Simulation summary

When an isolated 4.95 nm thick (111) slab of Al₃Sc (scandium trialuminide) in Pm3̄m, no. 221 (thickness of 21 atomic planes) is calculated with r²SCAN (remark: this method missed its lab check on elements' work functions), the electron work function is 4.39 eV.
We ran r²SCAN+rVV10 on Ce-doped t-Hf₀.₅Zr₀.₅O₂ (P42/nmc, 37.5% Ce on cation sites) (no applied stress, one SQS realization with cell contents Ce₁₂Hf₁₀Zr₁₀O₆₄) (remark: the tetragonal cell is distorted, and is tetragonal only on average) and found that its mean Born charge of cerium is 5.49 e, its mean Born charge of hafnium is 5.47 e, its mean Born charge of zirconium is 5.61 e and its mean Born charge of oxygen is -2.76 e.
When the elementary step HCOOH* → CHOH* + O* on F-covered Ir(111) with 11.6 preadsorbed F atoms per nm² (in-plane cell area 1.03 nm²) is calculated with r²SCAN+rVV10//rev-vdW-DF2 (remark: the same calculation in rev-vdW-DF2 missed its lab check on clean surfaces' barriers), the activation barrier relative to the adsorbed reactant is 1.89 eV, the activation energy of the reverse reaction from the separately adsorbed products is 1.51 eV and the E_TS(covered) − E_TS(clean), both relative to the gas phase is -0.14 eV.
When the reaction Ru(C5H5)* + H2 → RuH* + CpH on amorphous SiO2 with 4.1 OH per nm², carrying the product of O-H* + RuCp2 → O-Ru(C5H5)* + CpH (1.45 nm² supercell, gas pressure 10 Pa) is calculated with transition-state theory on rev-vdW-DF2//r²SCAN+rVV10 (remark: not checked against measurements; one patch of a glass that a learned potential made; the precursor's own reaction is doubtful; the slab has a lower form), the Arrhenius activation energy of the gaseous product's desorption step, 250 °C is 3.91 eV and the log10(k_des/s⁻¹) of the gaseous product at 250 °C is -19.0.